Calculated properties

C15 HfZn$_{2}$ (Fd$\bar{3}$m)
functional: PBEsol
remark: without LO-TO splitting
highest-frequency Γ mode without LO–TO splitting: 288 cm⁻¹

GeSi$_{4}$C$_{5}$ (R3m)
functional: GFN1-xTB (tight binding)
V/N: 11.5 Å³ per atom

CoNiAl$_{4}$ (P4/nmm)
functional: MACE-MPA-0 (machine-learned potential)
heat of formation: -0.37 eV/atom

Ge$_{2}$HfN$_{4}$ (Pm)
functional: PET-OMAD-S (machine-learned potential)
V/N: 13.7 Å³ per atom

WSSe, 2D slab
functional: WC
remark: doubtful
electron affinity: 4.05 eV

TbTe$_{2}$ (P4/nmm), biaxially strained by +2.25% in the (001) plane, cell otherwise fixed
functional: SevenNet-0 (machine-learned potential)
E(ε) − E(0): 11.39 meV per atom
average in-plane stress (tensile positive): 2.680 GPa

GaAlN$_{2}$ (P$\bar{6}$m2)
functional: LDA
heat of formation: -1.10 eV/atom

Na$_{3}$OCl (Pm$\bar{3}$m), biaxially strained by +2% in the (001) plane, cell otherwise fixed
functional: PBE
theoretical bandgap energy: 2.20 eV